We ran transition-state theory on rev-vdW-DF2//r2SCAN+rVV10 on the reaction [C5H8N]* + Hf(NMe2)4 → NMe2* + [C5H8N]Hf(NMe2)3* (Hf(NMe2)4 = tetrakis(dimethylamido)hafnium) at a full inhibitor layer of pentanenitrile (bound by BuCN → C5H8N* + ½ H2; 2.5 per nm²) on bare (0001) face of ruthenium (surface cell area 1.57 nm², p = 10 Pa) (remark: not checked against measurements; a structure isn't fully relaxed; from a constrained structure, not a true saddle; the final products' energy is unknown; with estimated vibrations) and found that its log10 of the net rate per site in s⁻¹ at 150 °C, for this reaction in the absence of competing ones is -24.4, its log10 of the net rate per site in s⁻¹ at 250 °C, for this reaction in the absence of competing ones is -21.0 and its log10 of the net rate per site in s⁻¹ at 350 °C, for this reaction in the absence of competing ones is -18.7.